First-principles data

Task: estimate the DFT (r2SCAN) result for a Si vacancy near the interface of nitridated SiO2 with the polar faces of 4H-SiC (3.8 Å into the 4H-SiC from interface 2, the C face, (000-1), of 4H-SiC against nitrided SiO2, at a site bonded to 4 C) (remark: one site in one model; the same calculation in HSE06 missed its lab check).
Answer: thermodynamic transition level ε(-1/-2) relative to the 4H-SiC valence band maximum 2.03 eV and thermodynamic transition level ε(-2/-3) relative to the 4H-SiC valence band maximum 2.45 eV

Q: What does LAK with a full core hole on r2SCAN geometries give for an O atom (neighbours Zn at 1.91 Å (which has 4 O), In at 2.04 Å (5 O), In at 2.11 Å (5 O)) in non-crystalline In–Ga–Zn oxide with [In]:[Ga]:[Zn] = 3:1:2 (undefected host, quenched structure no. 5, broadening width 1 eV, energies corrected to reproduce the experimental peak in ZnO) (remark: not checked against measurements; a learned potential made the glass)?
A: The O K-edge absorption intensity at the top of peak 1 of 3 (as a cross section) is 0.93 Mb, the O K-edge absorption cross section at the 2nd of 3 peaks is 0.81 Mb and the oxygen K-edge X-ray absorption cross section at peak 3 of 3 is 0.58 Mb.

Q: What does RPBE give for Ir(111)-supported Ni5 cluster (best structure from the search, no reaction with the substrate) (remark: the same calculation in r2SCAN+rVV10 missed its lab check)?
A: The energy gain per atom on clustering of isolated adatoms (positive if clustering is favourable) is 0.27 eV, the reaction energy for cluster(N) → cluster(N−1) + isolated adatom, all adsorbed is 0.59 eV, the formation energy per atom relative to the bulk metal is 0.35 eV, the mean adsorption energy per atom relative to free atoms (positive = exothermic) is 3.78 eV and the splitting energy into 3-atom + 2-atom adsorbed clusters is 0.67 eV.

Task: estimate the DFT (r2SCAN) result for diffusion of the Si self-interstitial along the coincidence interface of tetragonal MoSi2(110) with Ru(0001) (matched at 7:19 surface cells, rotated by 4.2°, Ru strained by 1.6% and 1.3%) (remark: this method missed its lab check; an idealized interface; metastable, as the host can rebuild around the defect; the defect probably lies lower away from the interface).
Answer: migration barrier in the easiest direction minus the bulk's, plus the segregation energy -2.19 eV

Task: estimate the TASK result for near-interface H interstitial in the m-ZrO2(001)/a-SiO2 stack (z = 0.1 Å into a-SiO2 (z = 0 at interface 1), nearest bonded atoms 1 O at q = +1, 1 Si and 1 Zr at q = -1) (remark: one site in one model; the H stays a proton, with its electrons on the stack's own atoms; a charge may be bound only by the small cell; the same calculation in HSE06 missed its lab check).
Answer: effective Hubbard correlation energy U of the defect at charge 0 -1.88 eV

Task: estimate the hybrid DFT (HSE06) result for a pair made of a substitutional Al impurity at the In site and a substitutional N impurity at the O site in bixbyite In2O3 (charge +2, spin 1/2, on the In site with 6 O at a mean 2.19 Å, about C1 symmetry, nucleus: In with 6 O at 2.13 to 2.36 Å, 3.34 Å from the atom with the most spin) (remark: the isotropic part lacks core polarization).
Answer: ¹¹⁵In isotropic hyperfine constant 79.2 MHz and ¹¹⁵In anisotropic HF coupling A_aniso (A∥ = A_iso + 2A_aniso) 7.38 MHz

Task: estimate the r2SCAN+rVV10 result for the reaction Si-N + HBr → Si-Br + H-N of one molecule with one Si-N bond in amorphous Hf2Si2O5N2 network (cleavage of one 1.78 Å bond selected for a low-lying TS, attacked Si coordinated to 2 O and 2 N, departing N to 1 Si and 3 Hf at 98°, 112° and 136° relative to the cleaved bond) (remark: barely checked against measurements; a learned potential made the glass; other bonds change too; probably about 0.2 eV too low, to judge by coupled cluster on molecules; the search is unsure in glasses with a metal; the highest of 2 saddles; a higher saddle may lie on the way).
Answer: relative TS energy ΔETS (w.r.t. the gas-phase reactant and guest-free glass) 1.96 eV

Task: estimate the r2SCAN-D4//ωB97X-D3(BJ) result for the gas-phase ligand exchange SiH3N(CH3)2 + SiH(CH3)3 → SiH4 + Si(CH3)3(N(CH3)2) (remark: not checked against measurements).
Answer: activation enthalpy at 298 K relative to the separated reactants on the singlet surface 106.4 kJ mol⁻¹

Q: What does HISS give for a pair made of a substitutional C impurity at the O site and a substitutional La impurity at the Hf site in m-HfO2 (on O bonded to 3 Hf at 2.08 Å on average, magnetization 1 μB per cell at charge +2 and 2 μB per cell at charge +1, not the lowest-energy form at charge +2) (remark: it has rearranged away from the named sites; one charge is never the lowest (negative U); the host also self-traps holes; such values missed their lab check)?
A: The free-to-bound emission linewidth at 0 K (hole capture in charge state +1) is 0.55 eV.

Task: estimate the hybrid DFT (HSE06) result for vanadium on Ti's site in free-standing monolayer TiS3 (remark: such sites, shapes and spins missed their lab check).
Answer: total spin magnetization for charge state 0 1 μ_B, separation between the V atom and its closest neighbour, S, for q = 0 2.44 Å, Bader charge of the V atom in charge state 0 1.58 e, total spin magnetization for charge state -1 2 μ_B, separation between the V atom and its closest neighbour, S, for q = -1 2.45 Å and Bader charge of the V atom in charge state -1 1.51 e

Task: estimate the rev-vdW-DF2 result for the band of the C-C stretch of CH3 bonded to C (the lower in wavenumber of 2 such; one mode per cell) at the reacting site after the step AsH2C(CH3)3(g) → AsHC(CH3)3* + H* (at two bonded surface atoms (bare Al and bare As)) on bare (110) face of AlAs (A_cell = 1.4 nm²) (remark: the product may have lower forms).
Answer: vibrational frequency in the harmonic approximation 800 1/cm

Task: estimate the rev-vdW-DF2 result for the band of the Ga-O stretch of O bonded to Ga and Si (one mode per cell) at the reacting site after the step O-SiH2(NHtBu)* + H2O → O-SiH2(OH)* + tBuNH2 (earlier: SiH2(NHtBu)2 binds at O-H and loses NHtBu as tBuNH2) on amorphous InGaZnO4 surface with 6.9 OH groups per nm² (A_cell = 1.2 nm²) (remark: such values missed their lab check in r2SCAN+rVV10; one small patch, and a learned potential made the glass; the product may have lower forms).
Answer: vibrational frequency in the harmonic approximation 520 1/cm

Q: What does CCSD(T) with measured sublimation enthalpies give for the reaction WCl6(g) + (CH3)3CNH2(g) → W(s) + CH3CCH(g) + HCN(g) + 6 HCl(g)?
A: The ΔH_298K for the reaction is 4.42 eV.

Task: estimate the r2SCAN+rVV10 + harmonic transition-state theory on rescaled rev-vdW-DF2 geometries and vibrations result for outward N diffusion at the Al-terminated (110) surface of γ-TiAl (indices of the four-atom cell, the most weakly bound atom of an adsorbed layer of 4.4 N atoms/nm² (3 per cell), with the others left on the surface, from its most stable site 2.15 to 5 Å deep to that up to 2.15 Å deep) (remark: not checked against measurements; the slab may have a lower magnetic state; the shallow and deep sites lie at nearly one depth).
Answer: log₁₀[k(200 °C)/s⁻¹] -11.2, log₁₀[k(300 °C)/s⁻¹] -7.0 and log₁₀[k(400 °C)/s⁻¹] -4.0

Task: estimate the HSE06 on r2SCAN geometries result for Si (Fd-3m) with In on 0.781% of the Si sites (3.9×10²⁰ cm⁻³) (periodic array of neutral dopants, at the undoped r2SCAN lattice, no spin-orbit coupling) (remark: not checked against measurements).
Answer: energy of the lowest VBM-derived level in the doped crystal relative to the undoped VBM -0.349 eV, spectral weight of the lowest sublevel of the split valence band edge 22 %, ΔE on doping of the 2nd-lowest split VBM level 0.172 eV and SW of the 2nd-lowest VBM sublevel 76 %

Task: estimate the r2SCAN+rVV10 result for a gain peak (mostly the symmetric Si-H stretch of SiH2 bonded to Cl and Ge) in the infrared difference spectrum (after less before, reacting groups only, field normal to the surface, 20 cm-1 line width) of the step SiH3Cl(g) → SiH2Cl* + H* (at neighbouring atoms of two dimers in one row (bare Si and bare Ge)) on clean Si(001)-(2×1) surface (A_cell = 2.4 nm²) (remark: the product may have lower forms).
Answer: vibrational frequency in the harmonic approximation 2212 1/cm

Task: estimate the HSE06 on r2SCAN geometries result for an O atom (neighbours Ga at 1.80 Å (which has 4 O), Ga at 1.84 Å (4 O), Zn at 2.30 Å (3 O); 3.47 Å from the defect) at an O vacancy holding one H (charge -1; as H on metal; the missing O was bonded to 1 Ga and 3 Zn; nearest metals Zn at 1.7 Å, Ga at 1.7 Å, Zn at 1.8 Å, Zn at 2.1 Å and Zn at 3.7 Å) in amorphous Ga-Zn oxide (Ga:Zn = 1:1) (remark: such values missed their lab check; a learned potential made the glass; it may ionize in a larger cell; metals trap two of the electrons).
Answer: ¹⁷O NMR quadrupolar coupling parameter C_Q -5.25 MHz and ηQ 0.78

Q: What does r2SCAN+rVV10 with PBEsol's Born charges and ε∞ give for anatase TiO2 with 2 W for Ti and 1 Ti vacancy in 16 formula units (lowest arrangement found, stress-free, space group C2, the ideal anatase cell's axes a ≤ b, single domain at 0 K and fixed strain) (remark: this method missed its lab check)?
A: The directionally averaged static relative permittivity εr is 45.8, the zero-frequency relative permittivity along a is 57.0, the total (electronic + ionic) dielectric constant along b is 57.0 and the zero-frequency relative permittivity for E ∥ c is 23.6.

Q: What does r2SCAN+rVV10 give for the reaction C2H5* + H* → C2H6(g) (recombinative desorption) at two bonded surface atoms (In-C2H5 and Sb-H) on otherwise adsorbate-free InSb(110) surface (lateral cell area of 1.80 nm²) (remark: not checked against measurements)?
A: The ΔE_rxn (separated products) is -0.70 eV, the E_rxn, adsorbed final state, no desorption is -0.97 eV and the desorption energy of the gaseous product is 0.27 eV.

Q: What does PBEsol at r2SCAN's lattice give for a pair made of a substitutional In impurity at the Sn site and a substitutional N impurity at the O site in rutile SnO2 (charge +4, C1 symmetry, local vibrational mode: the 2nd highest of 4, mainly a stretch of O-N) (remark: its lab check passed, but had no case like this)?
A: The vibrational frequency in the harmonic approximation is 1152 1/cm.

Task: estimate the hybrid DFT (HSE06) result for interstitial H near the interface of SiO2 on Si(111) (0.1 Å into the amorphous SiO2 from interface 1, bonded to 2 Si at charge +1, bonded to 1 Si at charge -1, Fermi level at the VBM of Si, against H2 molecules) (remark: one site in one model; not checked against measurements).
Answer: defect formation energy E_f for q = +1 0.35 eV, defect formation energy E_f for q = 0 1.06 eV and defect formation energy E_f for q = -1 1.76 eV

Q: What does PBEsol on r2SCAN geometries give for a single Rh interstitial in low-density amorphous SiO2 (Fermi level at the middle of the band gap) (remark: not checked against measurements; the glass is a bond-switching model)?
A: The charge state with the lowest formation energy is 0.00 e.

Task: estimate the DFT (r2SCAN) result for a Ga atom (bonded to 4 O; 3.53 Å from the defect) at interstitial H (charge -1; as H on metal; nearest metals Zn at 1.6 Å, Zn at 1.7 Å, Ga at 2.7 Å, Zn at 3.0 Å and Ga at 3.5 Å) in amorphous ternary oxide containing gallium and zinc in a mole ratio of 1 to 2 (remark: such values missed their lab check; a learned potential made the glass; usually not the lowest form at this charge; includes a lasting rearrangement of the glass).
Answer: ⁷¹Ga quadrupole coupling constant (C_Q) -11.3 MHz and ηQ 0.70

Task: estimate the DFT (r2SCAN) result for HfO2 (polar orthorhombic Pca2₁) doped with Ba on 6.25% of the cation sublattice and charge-balanced by vacancies on 3.12% of O sites (in-plane lattice fixed to the polar phase's (001) plane at +2% biaxial strain, most stable orientation of this phase, one Hf30Ba2O62 special quasirandom structure) (remark: not checked against measurements).
Answer: pseudocubic short-axis length 4.995 Å, intermediate-length cell edge in the pseudocubic setting 5.130 Å and maximum pseudocubic lattice parameter 5.401 Å

Task: estimate the HSE06-D3(BJ)//r2SCAN+rVV10 result for the reaction SiCl3* → SiCl2* + Cl* (further dissociation; following Si2Cl6 → SiCl3* + SiCl3*; the grafted Si is bonded to one O of the surface; SiCl3 = trichlorosilyl) on clean (10-10) facet of wurtzite-phase ZnO (lateral cell area of 1.34 nm²) (remark: not checked against measurements).
Answer: activation barrier 0.46 eV and reverse activation energy 1.19 eV

Task: estimate the hybrid DFT (HSE06) result for Mn on Ga's site next to a vacancy of N in wurtzite GaN [P63mc] (charge -1, spin 2, about C1 symmetry, nucleus: N with 4 Ga at 1.92 to 1.96 Å, 3.64 Å from the atom with the most spin) (remark: may be spin-contaminated).
Answer: isotropic hyperfine parameter A_iso of ¹⁴N -4.24 MHz, ¹⁴N dipolar HFCC A_dip (A∥ = A_iso + 2A_dip) -0.22 MHz, e²Qq/h (¹⁴N) -0.21 MHz, quadrupolar asymmetry parameter ηQ 0.65, atomic spin population (Voronoi partitioning) -0.026 electrons and Ns↑ − Ns↓ in the atom's PAW sphere -0.006 electrons

Task: estimate the rev-vdW-DF2//r2SCAN+rVV10 result for MoCl5 on hydroxylated β-Ga2O3(010) with 5.8 nm⁻² terminal and 5.8 nm⁻² bridging OH (adsorbed as the whole molecule, 0.73 per square nanometre) (remark: not checked against measurements; at best metastable, as a reacted form is lower in r2SCAN+rVV10; a bond of the surface opens).
Answer: adsorption energy, defined as E(adsorbate/surface) − E(surface) − E(free adsorbate) -1.91 eV

Task: estimate the r2SCAN + Kubo-Greenwood on PBEsol geometries result for antisite disorder in Ni2Al3 [P-3m1] (long-range order parameter 0.50, where 1 is ordered and 0 random, atoms at rest, averaged over directions) (remark: not checked against measurements; the lattice partly rebuilt itself on relaxing; not fully relaxed).
Answer: residual resistivity ρ0 88.1 micro-ohm cm

Q: What does LAK on r2SCAN geometries give for an In atom (bonded to 5 O; 3.57 Å from the defect) at an O vacancy (charge 0; the missing O was bonded to 3 In and 1 Zn; nearest metals In at 1.2 Å, In at 2.2 Å, In at 2.4 Å, Zn at 2.6 Å and In at 3.6 Å) in amorphous ternary oxide containing indium and zinc in a mole ratio of 2 to 1 (remark: such values missed their lab check, which had only other elements; a learned potential made the glass; it may ionize in a larger cell)?
A: The ¹¹⁵In NMR quadrupolar coupling parameter C_Q is -130 MHz.

Task: estimate the one-shot HSE06 on r2SCAN+rVV10 orbitals and geometries result for a free-standing (001) slab of antipolar orthorhombic (Pbca) HfO2 with 6 cation layers (indices based on a 10.0 × 5.2 × 5.0 Å cell, adsorbate-free, 1 La on the Hf sublattice with 1 H interstitials per 52 Å² cell, dopants in the second cation plane from the surface) (remark: not checked against measurements; includes a move of the H to the surface; the k-mesh can miss a band edge).
Answer: ionisation potential of the dopant-side surface 6.85 eV, E_vac − E_VBM at the far surface 7.84 eV, electron affinity of the surface near the dopants 1.60 eV, electron affinity of the far surface 2.59 eV and calculated VBM–CBM gap (counting any surface states) 5.25 eV

Task: estimate the RPBE//r2SCAN+rVV10 result for the etch step *Ga + *PH2 + HF(g) → *Ga-F + PH3(g) (HF turning PH2 into PH3; once the site has reacted with 2 HF) on bare (110) surface of GaP (1.25 nm² slab model) (remark: not checked against measurements; a better way to the gas may need less; includes a rearrangement after desorption).
Answer: desorption energy of the gas-phase product 0.29 eV

Q: What does PBEsol + harmonic transition-state theory on rescaled r2SCAN geometries and vibrations give for Br_i migration in titanium silicide Ti5Si3 [P63/mcm] (along [001], the fastest diffusion direction, p(HBr) = p(H2) = 1 bar, assuming a dilute solution and no compound formation) (remark: not checked against measurements; one saddle of the network is mostly a move of host atoms, with an assumed prefactor)?
A: The common logarithm of the permeability coefficient in atoms per metre per second at 100 °C is -20.3, the common logarithm of the permeability coefficient in atoms per metre per second at 400 °C is -4.1 and the common logarithm of the permeability coefficient in atoms per metre per second at 800 °C is 3.4.